Calculated properties

At the MACE-MPA-0 (machine-learned potential) level, Sr₄MgTe₅ (space group I4/mmm) shows a Voigt–Reuss–Hill shear modulus of 22.18 GPa, an E_Hill of 55.17 GPa, an elastic stiffness constant C11 of 63.77 GPa, an elastic stiffness constant C12 of 28.41 GPa, an elastic stiffness constant C13 of 14.55 GPa and an elastic stiffness constant C33 of 79.98 GPa. At the Stillinger-Weber (force field) level, CdZn3S2Te2 (space group R3m) shows a Voigt–Reuss–Hill shear modulus of 30.88 GPa, an E_Hill of 82.73 GPa, an elastic stiffness constant C11 of 147.9 GPa, an elastic stiffness constant C12 of 73.66 GPa, an elastic stiffness constant C13 of 56.58 GPa and an elastic stiffness constant C33 of 115.2 GPa. At the Stillinger-Weber (force field) level, ordered Cd₀.₂₅Zn₀.₇₅S (space group P-4m2) shows a Voigt–Reuss–Hill shear modulus of 27.62 GPa, an E_Hill of 73.85 GPa, an elastic stiffness constant C11 of 127.3 GPa, an elastic stiffness constant C12 of 47.17 GPa, an elastic stiffness constant C13 of 56.84 GPa and an elastic stiffness constant C33 of 104.3 GPa. At the PET-MAD-S 1.6 (machine-learned potential) level, Zr₃MoC₄ (space group I4/mmm) shows a Voigt–Reuss–Hill shear modulus of 136.5 GPa, an E_Hill of 342.7 GPa, an elastic stiffness constant C11 of 485.9 GPa, an elastic stiffness constant C12 of 116.5 GPa, an elastic stiffness constant C13 of 97.23 GPa and an elastic stiffness constant C33 of 507.6 GPa. According to PET-OMat-S (machine-learned potential), Pt₂Cu₂Zn (space group R-3m) has a Voigt–Reuss–Hill shear modulus of 60.75 GPa, an E_Hill of 162.5 GPa, an elastic stiffness constant C11 of 289.8 GPa, an elastic stiffness constant C12 of 115.6 GPa, an elastic stiffness constant C13 of 109.5 GPa and an elastic stiffness constant C33 of 255.5 GPa. At the PET-OMat-S (machine-learned potential) level, MgZr₂N (space group C2/m) (remark: doubtful) shows a Voigt–Reuss–Hill shear modulus of 52.57 GPa, an E_Hill of 130.2 GPa, a ν (Hill average) of 0.238, a vL (polycrystal) of 5.497 km s⁻¹, a transverse acoustic velocity vT in polycrystalline form of 3.222 km s⁻¹ and a Debye temperature from elastic constants of 405.1 K. At the PET-MAD-S 1.6+D3(BJ) (machine-learned potential) level, AsS₃F (space group Pc) shows a Voigt–Reuss–Hill shear modulus of 5.37 GPa, an E_Hill of 13.75 GPa and a ν (Hill average) of 0.281. According to SevenNet-0 (machine-learned potential), Cs₂OsCl₂Br₄ (space group I4/mmm) has a Voigt–Reuss–Hill shear modulus of 2.29 GPa, an E_Hill of 6.23 GPa, an elastic stiffness constant C11 of 9.76 GPa, an elastic stiffness constant C12 of 4.54 GPa, an elastic stiffness constant C13 of 7.22 GPa and an elastic stiffness constant C33 of 12.27 GPa. At the PET-OMAD-S (machine-learned potential) level, Pt7Pb (space group Fm-3m) shows a Voigt–Reuss–Hill shear modulus of 43.81 GPa, an E_Hill of 123.0 GPa, an elastic stiffness constant C11 of 248.2 GPa, an elastic stiffness constant C12 of 195.6 GPa, an elastic stiffness constant C44 of 61.70 GPa and a ν (Hill average) of 0.404. At the MACE-MPA-0 (machine-learned potential) level, HgBe3S3Te (space group P3m1) shows a Voigt–Reuss–Hill shear modulus of 33.68 GPa, an E_Hill of 87.88 GPa, an elastic stiffness constant C11 of 113.2 GPa, an elastic stiffness constant C12 of 50.68 GPa, an elastic stiffness constant C13 of 48.71 GPa and an elastic stiffness constant C33 of 159.9 GPa. At the SevenNet-l3i5 (machine-learned potential) level, TiWMn₄ (space group F-43m) shows a Voigt–Reuss–Hill shear modulus of 48.02 GPa, an E_Hill of 133.7 GPa, an elastic stiffness constant C11 of 256.5 GPa, an elastic stiffness constant C12 of 182.4 GPa, an elastic stiffness constant C44 of 57.15 GPa and a ν (Hill average) of 0.392. At the PET-MAD-S 1.6+D3(BJ) (machine-learned potential) level, ordered BiSbSe₀.₅Te₂.₅ (space group Cm) shows a Voigt–Reuss–Hill shear modulus of 16.63 GPa, an E_Hill of 42.25 GPa and a ν (Hill average) of 0.270. According to PET-OMAD-S (machine-learned potential), AgHSe (space group Cc) (remark: doubtful: the cell is unstable against strain in DFT) has a Voigt–Reuss–Hill shear modulus of 8.19 GPa, an E_Hill of 22.34 GPa, a ν (Hill average) of 0.364, a vL (polycrystal) of 2.603 km s⁻¹, a transverse acoustic velocity vT in polycrystalline form of 1.204 km s⁻¹ and a Debye temperature from elastic constants of 152.9 K. At the PET-OMat-S (machine-learned potential) level, Cr3Au (space group Pm-3n) (on the lattice of V3Au) shows a Voigt–Reuss–Hill shear modulus of 42.48 GPa, an E_Hill of 117.9 GPa, an elastic stiffness constant C11 of 282.0 GPa, an elastic stiffness constant C12 of 120.9 GPa, an elastic stiffness constant C44 of 26.85 GPa and a ν (Hill average) of 0.388. According to MACE-MPA-0 (machine-learned potential), MnCr2SnSe6 (space group R3) has a Voigt–Reuss–Hill shear modulus of 24.26 GPa, an E_Hill of 63.54 GPa, an elastic stiffness constant C11 of 92.69 GPa, an elastic stiffness constant C12 of 41.54 GPa, an elastic stiffness constant C13 of 40.96 GPa and an elastic stiffness constant C33 of 71.95 GPa. According to EAM (force field), Co3Ni8 (space group C2/m) has a Voigt–Reuss–Hill shear modulus of 79.23 GPa, an E_Hill of 207.2 GPa, a ν (Hill average) of 0.308, a vL (polycrystal) of 5.664 km s⁻¹, a transverse acoustic velocity vT in polycrystalline form of 2.984 km s⁻¹ and a Debye temperature from elastic constants of 447.1 K.